Computed values

D019 WCo3 (P6_3/mmc) by DFT-r2SCAN -> density of states N(E) averaged over approximately EF ± 0.4 eV 0.600 states/eV per atom, spin polarization near the Fermi level -1.47 %, largest on-site spin moment 0.745 μ_B
orthorhombic Cd1 Hg1 Se1 Te1 (Pmc2_1), P substitutional on Te (P_{Te}), 25% P substitution by DFT-r2SCAN -> unit-cell parameter a 4.405 Å, length of lattice vector b 7.671 Å, unit cell dimension c 7.280 Å, avg. dopant–NN distance (4 neighbors) 2.502 Å, ΔV_atom/V_atom -4.526 %
trigonal Ge1 Na1 P1 (P3m1), neutral Kr interstitial (Kr_{i}), vs. pure elements, 72 atoms/cell by DFT-HSE06 (remark: doubtful: it includes the strain energy of another functional's geometry) -> defect formation enthalpy ΔHf 2.91 eV
orthorhombic Ga2 Ir1 La5(100) surface (Pbam), d_slab = 19.8 Å by DFT-PBEsol -> surface formation energy 0.82 J m⁻²
trigonal Co1 Cu2 Ni2(10-10) surface (P-3m1), d_slab = 8.6 Å by DFT-HSE06 -> computed energy gap 0.00 eV
tetragonal Cr1 V7 (I4/mmm), Nb substitutional on Cr (Nb_{Cr}), on 1 of 4 sublattice sites by optPBE-vdW (remark: doubtful: it includes the strain energy of another functional's geometry) -> energy of substitution 0.43 eV
trigonal Al2 As1 In2 Sb3 (P3m1) by DFT-r2SCAN (remark: doubtful: the gap is so narrow that the bands may be crossed or inverted) -> computed energy gap 0.09 eV
InGa2Al2As5 (Cm) by PET-MAD-S 1.6 (machine-learned potential) -> Debye temperature from elastic constants 312.8 K
cubic pyrochlore calcium pyroniobate, Mo substitutional on Nb (Mo_{Nb}), on 1 of 8 sublattice sites by DFT-PBEsol -> energy of substitution 3.18 eV
trigonal Cd1 S2 Te1 Zn2(11-20) surface (P3m1), d_slab = 6.1 Å by WC -> E_vac − E_CBM 3.55 eV
triclinic F1 O4 Rb1 S1 (P-1), P substitutional on S (P_{S}), 16.7% P substitution by DD-r2SCANH (remark: doubtful) -> computed widest band gap in the vicinity of the Fermi level 5.256 eV
tetragonal Au1 Ni1(101) surface (P4/nmm), d_slab = 10.4 Å by DFT-PBEsol -> density of states N(E) averaged over approximately EF ± 0.2 eV 1.301 states/eV per atom, spin polarization near the Fermi level -67.74 %, largest on-site spin moment 0.679 μ_B
chalcopyrite copper gallium selenide, As substitutional on Se (As_{Se}), on 1 of 16 sublattice sites by DFT-r2SCAN -> energy of substitution 1.10 eV
tetragonal Co5 Cu1 Ti2 (I4/mmm) by PBEsol+DMFT -> largest persistent d-electron local moment in the paramagnet 0.534 μ_B, largest instantaneous d-electron local moment 1.617 μ_B, quasi-particle mass in units of the bare band mass 1.686
Ti2AlN (P63/mmc), Nb substituting for Ti, 1 in 16 by DFT-PBEsol -> density of states N(E) averaged over approximately EF ± 0.4 eV 0.432 states/eV per atom
monoclinic As1 S2 (C2), 2D form, layer number N = 1 by r2SCAN+D3(BJ)-ATM -> ionization potential 5.91 eV
rhombohedral La3 Sc1 Se8 Y3 (R-3m), neutral vacancy on the Se sublattice (V_{Se}) (5-fold site), 30-atom simulation cell by DFT-r2SCAN -> density of states N(E) averaged over approximately EF ± 0.4 eV 0.506 states/eV per atom
trigonal Se5 Sn1 Te5 Zr4 (P3m1), Sb substitutional on Te (Sb_{Te}) (site 5 of 5), on 1 of 15 sublattice sites by DFT-r2SCAN -> density of states N(E) averaged over approximately EF ± 0.4 eV 0.246 states/eV per atom
monoclinic ordered Ga0.25Al0.75Sb (Pm), neutral vacancy on the Ga sublattice (V_{Ga}), vs. pure elements, 32 atoms/cell by r2SCAN+rVV10 -> defect formation enthalpy ΔHf 2.82 eV
monoclinic Ni3 Pt1(010) surface (C2/m), d_slab = 6.5 Å by MEAM (force field) -> surface formation energy 1.93 J m⁻²
monoclinic Hg3 Mg2 S1 Se4 (Cm) by DFT-r2SCAN -> unit-cell parameter a 7.396 Å, length of lattice vector b 4.276 Å, unit cell dimension c 17.55 Å, calculated density 6.032 g/cm^3, mean distance to the closest neighbouring atom 2.592 Å, average distance between Hg and its 4 nearest neighbours 2.653 Å
RbZn4As3 (P4/mmm), neutral As vacancy (8-fold site), 32-atom cell by DFT-PBEsol (remark: doubtful) -> total spin magnetic moment of the cell 0.000 μ_B, largest on-site spin moment 0.000 μ_B
tetragonal Co5 Cu1 Ti4 (P4/mmm) by DFT-r2SCAN -> mean atomic volume 12.4 Å³/atom
stannite CZGSe (I-42m), Fe substitutional on Cu (Fe_{Cu}), on 1 of 8 sublattice sites by DFT-PBEsol (remark: doubtful: the moment doesn't fit the electron count, so bands are partly filled on this k-mesh) -> total spin magnetic moment of the cell 3.37 μ_B, largest on-site spin moment 2.832 μ_B